{"formula": "BCoNi", "sg": "Fmmm", "xc": "SCAN", "remark": "doubtful", "atomic volume [Å³/atom]": 8.5}
{"formula": "CO8Si3", "sg": "C2", "case": "+0.75% (001) biaxial strain", "xc": "PBE+D3", "electron effective mass [m₀]": 0.67}
{"formula": "Li2MnO8Ta3", "sg": "R3m", "case": "+2% [0001] uniaxial strain", "xc": "DFT (PBE)", "net spin moment [μB/atom]": 0.34}
{"formula": "In3Ga3WO12", "sg": "R3", "xc": "DFT (PBE)", "hole effective mass (harmonic mean over directions) [m₀]": 4.264}
{"formula": "hafnium dioxide", "sg": "P42/nmc", "xc": "DFT (PBEsol)", "ΔHf [eV per atom]": -3.52, "lab value": "HfO2 (phase not stated): formation enthalpy = -271.5 kcal/mol (298 K)"}
{"formula": "As2BIn3P2", "sg": "Pmm2", "xc": "LAK", "hole effective mass (harmonic mean over directions) [m₀]": 0.118}
{"formula": "Ge4HfSi4Ti2Zr", "sg": "C2", "case": "+2.4% [100] uniaxial strain", "xc": "CHGNet 0.3.0 (machine-learned potential)", "strain energy per atom [meV/atom]": 2.576, "σ (uniaxial, tension positive) [GPa]": 2.004}
{"formula": "Pd4Se3S5", "sg": "R3", "case": "-1.6% biaxial strain in the (0001) plane", "xc": "DFT (r2SCAN)", "a-axis lattice constant [Å]": 8.438, "unit-cell parameter c [Å]": 10.61, "mass density [g/cm^3]": 6.269, "⟨dNN⟩ [Å]": 2.273, "smallest first-neighbour distance of selenium [Å]": 2.204, "longest Se bond length in the first coordination shell [Å]": 2.204}
{"formula": "Ba2O9SrTi3", "sg": "Cmmm", "case": "-0.75% [001] uniaxial strain", "xc": "MACE-MPA-0+D3(BJ) (machine-learned potential)", "atomic volume [Å³/atom]": 12.5}
{"formula": "GeN8Si5", "sg": "Pm", "case": "applied [001]–[010] shear of +3.38%", "xc": "DFT (PBEsol)", "hole effective mass (harmonic mean over directions) [m₀]": 1.026}
{"formula": "Ge4O12TiZr", "sg": "C2", "xc": "MACE-MPA-0 (machine-learned potential)", "Hill-averaged shear modulus GH [GPa]": 41.33, "Young's modulus (Voigt–Reuss–Hill average) [GPa]": 105.6, "Poisson's ratio from the Hill-averaged bulk and shear moduli": 0.277, "polycrystalline P-wave velocity [km s⁻¹]": 5.741, "polycrystalline transverse sound velocity [km s⁻¹]": 3.187, "Debye temperature from elastic constants [K]": 437.5}
{"formula": "CdGeO4Zn", "sg": "Imma", "xc": "MACE-MPA-0 (machine-learned potential)", "remark": "without LO-TO splitting", "highest optical phonon frequency at Γ [1/cm]": 684}